DFT results

When O interstitial in an amorphous In-Ga mixed oxide (In:Ga = 3:1 by moles of metal) (at a site where it rests at charge 0 as a peroxide ion, with O bonded to Ga at 2.03 Å, Ga at 2.03 Å, In at 2.22 Å, and O bonded to In at 2.25 Å, In at 2.29 Å) is calculated with HSE06 (relaxed in HSE06) (remark: a learned potential made the glass; not checked against measurements, and a related check on crystals missed; the RPA puts such levels lower in energy; one site in one model), the E_CBM - E(2-/0) is 0.83 eV.
We ran DFT (r2SCAN) on a peroxide center from intrinsic hole trapping in amorphous Ga2O3 (q = +2) (mean over sites at the top of the valence band) (remark: a learned potential made the glass; not checked against measurements, and a related check on crystals missed) and found that its E_CBM - E(0/2+) is 2.19 eV and its E(0/2+) - E_VBM is 0.19 eV.
We ran DFT (r2SCAN) on H interstitial in an amorphous Ga-Zn mixed oxide (Ga:Zn = 1:1 by moles of metal) (162-atom sample no. 4) (remark: a learned potential made the glass; not checked against measurements; the RPA puts such levels lower in energy) and found that its depth of the (+1/-1) level below the conduction band edge with each charge state at its most stable site and only the hydride counted at -1 is -0.49 eV and its defect level +1/-1 below E_C (positive = below the CBM), with each charge state at its minimum-energy site is -0.49 eV.
When a peroxide O-O bond arising from self-trapping of holes (net charge +2) in amorphous In-Ga-Zn-O with [In]:[Ga]:[Zn] = 3:1:2 (on atoms within a few Å of an O site at the top of the valence band, originally bonded to Zn at 1.96 Å, In at 2.05 Å, In at 2.07 Å) is calculated with hybrid DFT (HSE06) (remark: a learned potential made the glass; not checked against measurements, and a related check on crystals missed; one site in one model), the E_CBM - E(0/2+) is 1.37 eV and the E(0/2+) - E_VBM is 0.78 eV.
We ran HISS on the O-site N dopant in amorphous InGaZnO (In/Ga/Zn = 1/4/1) (at an O site originally bonded to Ga at 1.83 Å, Ga at 1.92 Å, Ga at 2.15 Å) (remark: a learned potential made the glass; not checked against measurements, and a related check on crystals missed; a single hole may be bound too weakly; one site in one model) and found that its E_CBM - E(1-/0) is 1.55 eV and its E(1-/0) - E_VBM is 2.39 eV.
We ran DFT (r2SCAN) on interstitial oxygen in amorphous indium gallium zinc oxide (In:Ga:Zn = 2:1:2) (at a site where it rests at charge 0 as a peroxide ion, with O bonded to Ga at 2.05 Å, In at 2.24 Å, and O bonded to Ga at 1.91 Å, In at 2.21 Å) (remark: a learned potential made the glass; not checked against measurements, and a related check on crystals missed; the RPA puts such levels lower in energy; one site in one model) and found that its E_CBM - E(2-/0) is 0.52 eV.
We ran hybrid DFT (HSE06) on an O vacancy in amorphous In-Ga-Zn oxide (In:Ga:Zn = 4:2:3) (168-atom sample no. 5) (remark: a learned potential made the glass; not checked against measurements; the RPA puts such levels lower in energy) and found that its defect level +2/0 below E_C (positive = below the CBM), with each charge state at its minimum-energy site is -0.28 eV.
We ran HISS on O interstitial in an amorphous In-Zn mixed oxide (In:Zn = 1:2 by moles of metal) (at a site where it rests at charge 0 as a peroxide ion, with O bonded to Zn at 1.94 Å, In at 2.29 Å, In at 2.55 Å, and O bonded to Zn at 1.99 Å, In at 2.18 Å) (remark: a learned potential made the glass; not checked against measurements, and a related check on crystals missed; one site in one model) and found that its E_CBM - E(2-/0) is 1.63 eV and its E(2-/0) - E_VBM is 1.49 eV.
We ran HSE06 (relaxed in HSE06) on O interstitial in an amorphous In-Ga mixed oxide (In:Ga = 1:1 by moles of metal) (at a site where it rests at charge 0 as a peroxide ion, with O bonded to Ga at 1.89 Å, In at 2.21 Å, and O bonded to In at 2.15 Å, Ga at 2.27 Å, In at 2.37 Å) (remark: a learned potential made the glass; not checked against measurements, and a related check on crystals missed; the RPA puts such levels lower in energy; one site in one model) and found that its E_CBM - E(2-/0) is 0.98 eV.
When an O vacancy holding one H in amorphous In-Ga-Zn oxide (In:Ga:Zn = 2:1:3) (mean over sites) is calculated with DFT (r2SCAN) (remark: a learned potential made the glass; not checked against measurements; the RPA puts such levels lower in energy; leaves out sites that trap nothing, so probably too deep for the whole film; some of its traps are shallow in r2SCAN, and may ionise in a larger cell), the E_CBM - E(1-/1+) is -1.00 eV and the E_CBM − ε(+1/-1), with any energy-lowering hop made in each charge state is -1.04 eV.
We ran HSE06 (relaxed in HSE06) on hydrogen interstitial in low-density a-InGaZnO4 with a density of 5.24 g cm⁻³ (mean over sites) (remark: a learned potential made the glass; not checked against measurements; the RPA puts such levels lower in energy) and found that its (+1/-1) transition level below the conduction band minimum (only hydride configurations counted for charge -1) is -0.71 eV.
We ran hybrid DFT (HSE06) on H interstitial in an amorphous In-Zn mixed oxide (In:Zn = 1:1 by moles of metal) (162-atom sample no. 4) (remark: a learned potential made the glass; not checked against measurements; the RPA puts such levels lower in energy; corrected for the glass's own relaxation) and found that its depth of the (+1/-1) level below the conduction band edge with each charge state at its most stable site and only the hydride counted at -1 is -1.21 eV and its defect level +1/-1 below E_C (positive = below the CBM), with each charge state at its minimum-energy site is -0.73 eV.